formula	case	method	remark	result
O-adsorbed Al(111) (θ = 7.3 O/nm², initially adsorbate-free surface)	0.83 nm² supercell	r²SCAN+rVV10	this method missed its lab check on level shifts	WF 4.28 eV; shift in work function (ΔΦ) caused by the surface modification 0.09 eV
polar o-HfO₂ co-doped on the cation sublattice with Gd (6.25%) and Nb (6.25%)	stress-free, one Hf₂₈Gd₂Nb₂O₆₄ SQS, homogeneous ferroelectric reversal, oxygen shifting across the cation planes via the Pbcm phase	HSE06 on r²SCAN+rVV10 geometries	4f levels left out	calculated VBM–CBM gap (at the transition state) 4.7 eV